Compound & System & Functional & Remark & Result \\
\hline
Si(100)-(2×1):F with one F on each dimer atom & etch step (*Si)2GeF2 + HF(g) → (*Si)GeF3 + *SiH (HF breaking the Ge-Si back bond; once the site has reacted with 1 F2; Ge in place of the reacting Si atom), 1.18 nm² cell & r2SCAN+rVV10 & this method missed its lab check on barriers & activation barrier (from the adsorbed state) 1.73 eV; transition-state energy (relative to the separated reactants) 1.34 eV; reverse barrier 1.65 eV; overall barrier (largest rise from any state to a later one) 1.73 eV \\
H-terminated Si₀.₅Ge₀.₅(100)-(2×1) surface with one H per dimer atom & etch step (*Ge)2(*GeH)SiH + H2O(g) → (*Ge)2SiH(OH) + *GeH2 (H2O breaking the Si-Ge dimer bond), at a site where one Si atom starts bonded to H at 1.49, Ge at 2.38, Ge at 2.39, Ge at 2.44 Å, 1.22 nm² cell & HSE06-D3(BJ)//r2SCAN+rVV10 & r2SCAN+rVV10 missed its lab check on barriers; one random arrangement of the alloy & activation barrier (from the adsorbed state) 1.17 eV; transition-state energy (relative to the separated reactants) 1.01 eV; reverse barrier 1.60 eV; overall barrier (largest rise from any state to a later one) 1.17 eV \\
Cu2O(100) with 5.6 bridging OH per nm² (a model of copper's native oxide) & reaction C2H5O* + H2 → EtOH + H* at a full inhibitor layer of ethanol (bound by EtOH + OH* → C2H5O* + H2O; 5.6 per nm²), 1.43 nm² cell & r2SCAN+rVV10 & this method missed its lab check on layers' densities and losses & activation barrier (from the adsorbed state) 1.10 eV; transition-state energy (relative to the separated reactants) 1.06 eV; reaction energy (from the separated reactants to the separated products) 0.32 eV \\
β-Si₃N₄(0001) substrate with reactive-site densities of 6.0 NH₂/nm² and 6.0 NH/nm² & reaction N-H* + N-HfCl3* → (N)2HfCl2* + HCl (later ligand exchange; following N-H* + HfCl4 → N-HfCl3* + HCl; the grafted Hf is bonded to one N and three NH2 of the surface), 1.50 nm² cell & rev-vdW-DF2//r2SCAN+rVV10 & r2SCAN+rVV10 missed its lab check on barriers & activation barrier 1.14 eV; reverse barrier (from the adsorbed products) 0.11 eV; overall barrier (largest rise from any state to a later one, desorption included) 1.42 eV \\